Computed values

Br6 Ca1 K1 Na1 Sr1 [R3, #146] was studied in PBEsol+D3(BJ) (remark: doubtful: it includes the strain energy of another functional's geometry), where its formation energy per atom equals -2.28 eV atom⁻¹.

Within HSE06, Al1 Ba4 Zn2 [R$\bar{3}$m, #166] (remark: without LO-TO splitting) is found to have an ω$_{max}$(Γ) of 157 cm⁻¹.

Within HSE06, B5 Ga1 P6 [P3m1, #156] (+3% (10$\bar{1}$0) biaxial strain, out-of-plane dimension fixed) is found to have a mean density of states in a window of roughly ±0.4 eV centred on E$_{F}$ of 0.031 states/eV per atom.

Within HSE06, Co1 Cu1 Fe1 Ge1 Sn1 [Pmma, #51] (↑↑ spin arrangement) is found to have a net magnetic moment μ of 0.34 μB per atom.

Pd2Cu13 [P-1] was studied in MEAM (force field), where its lowest zone-centre optic mode frequency (negative when imaginary) equals 105.6 cm⁻¹.

Al5 As4 In2 P3 [R3m, #160] (at p = 3 GPa) was studied in PBEsol, where its calculated E$_{g}$ (direct) equals 1.150 eV.

Within PBEsol, Ag1 Cd1 S4 Sb1 [P1, #1] is found to have a m$_{e}$* of 0.29 m0.

B2 O6 Pb1 Zr1 [R$\bar{3}$, #148] was studied in MACE-MPA-0 (machine-learned potential), where its volume per atom equals 12.8 Å³/atom.

Within r²SCAN, Al2 La6 N1 O1 [Fm$\bar{3}$m, #225] is found to have a cell length a of 10.12 Å, a density of 5.870 g/cm^3, a mean nearest-neighbor separation of 2.729 Å, a minimum distance from O to its nearest neighbors of 2.552 Å and a largest O–ligand distance in the first coordination shell of 2.552 Å.

Within PBEsol, Li2PbGeS3Se [Cm] (Cm order with 50% unlike pairs) is found to have a calculated VBM–CBM gap of 1.79 eV.

Within MS-PBEl, Ga1 Si1 V2 [P6$_{3}$/mmc, #194] is found to have a mean density of states in a window of roughly ±0.2 eV centred on E$_{F}$ of 0.841 states/eV per atom.

P1 Si1 Te2 Ti2 [P$\bar{4}$m2, #115] was studied in LDA, where its volume per atom equals 19.0 Å³/atom.